{"compound": "monoclinic BiAsSe", "space_group": "C2/m", "system": "under an applied pressure of 1 GPa", "method": "r²SCAN+D3(BJ)", "a-axis lattice constant [angstrom]": 5.713, "length of lattice vector b [angstrom]": 5.647, "length of lattice vector c [angstrom]": 9.982, "ρ_calc [g cm⁻³]": 7.484, "average nearest-neighbor distance [angstrom]": 2.678}
{"compound": "orthorhombic V6Mo3Al2Zn", "space_group": "Immm", "method": "DFT-r2SCAN", "longitudinal sound velocity vl (polycrystalline) [km s⁻¹]": 6.028, "vt (polycrystal) [km s⁻¹]": 2.561, "elastic Debye temperature θD [K]": 357.2}
{"compound": "LaPd2", "space_group": "Fd-3m", "method": "DFT-r2SCAN", "atomic volume [Å³/atom]": 20}
{"compound": "hexagonal NaTlS2", "space_group": "P-6m2", "method": "SCAN+rVV10", "E_f [eV per atom]": -0.6}
{"compound": "PbSi7C2Ge6", "space_group": "Imm2", "system": "+0.8% uniaxial strain along [001]", "method": "BEEF-vdW", "D(E) averaged from about 0.4 eV below to about 0.4 eV above EF [states/eV per atom]": 0.212}
{"compound": "orthorhombic Mg3V2O8", "space_group": "Cmce", "system": "biaxially strained by +1% in the (001) plane", "method": "DFT-HSE06", "calculated energy gap [eV]": 5.1, "measured": "unstrained Mg3V2O8 (Cmce): optical gap 3.85 eV (fundamental absorption boundary, optical absorption)"}
{"compound": "chalcopyrite MgSiP2", "space_group": "I-42d", "method": "PET-OMAD-S (machine-learned potential)", "average κL at 300 K [W/mK]": 15.64, "κL perpendicular to c at 300 K [W/mK]": 16.04, "c-axis κ_lat at 300 K [W/mK]": 14.86, "average κL at 300 K (isotopically pure) [W/mK]": 15.92}
{"compound": "tetragonal BeCd3Se4", "space_group": "I-42m", "method": "DFT-r2SCAN", "a-axis lattice constant [angstrom]": 5.896, "length of lattice vector c [angstrom]": 11.67, "ρ_calc [g cm⁻³]": 5.422, "average nearest-neighbor distance [angstrom]": 2.407}
{"compound": "trigonal Au2Al3", "space_group": "P-3m1", "system": "keeping the Pt2Al3 lattice", "method": "DFT-PBEsol", "ρλ product along [001] [10⁻¹⁶ Ω m²]": 16.38}
{"compound": "L12 Pt3Ag", "space_group": "Pm-3m", "method": "DFT-PBEsol", "D(E) averaged from about 0.2 eV below to about 0.2 eV above EF [states/eV per atom]": 0.875, "orientationally averaged unscreened plasma frequency [eV]": 6.582, "direction-averaged ρλ [10⁻¹⁶ Ω m²]": 6.805}
{"compound": "monoclinic NiCu2Ag2", "space_group": "Cm", "method": "DFT-PBEsol", "calculated energy gap [eV]": 0.0}
{"compound": "orthorhombic PtCd3", "space_group": "Pmmm", "system": "keeping the PtAu3 lattice", "method": "TPSS", "calculated energy gap [eV]": 0.0}
{"compound": "trigonal KLiGeF6", "space_group": "P312", "method": "DFT-PBEsol", "remark": "without LO-TO splitting", "highest-frequency Γ mode without LO–TO splitting [cm^-1]": 586}
{"compound": "rhombohedral CB4Cl6O", "space_group": "R3m", "method": "HSE06+D3(BJ)", "lowest zone-centre optic mode frequency (negative when imaginary) [cm^-1]": 30.93}
{"compound": "orthorhombic TiRuRhAl", "space_group": "Imm2", "method": "optB88-vdW", "D(E) averaged from about 0.4 eV below to about 0.4 eV above EF [states/eV per atom]": 0.158}
{"compound": "TiAu2", "space_group": "I4/mmm", "system": "+2.4% uniaxial strain along [100]", "method": "DFT-HSE06", "magnetic moment per atom [μB/atom]": 0.3}